First-principles data

Q: What does DFT-r2SCAN give for orthorhombic Ca6Ir2Au (Immm, no. 71)?
A: The ρλ product along the least favorable axis is 41.4 ×10⁻¹⁶ Ω m² and the current spin polarization is 14 %.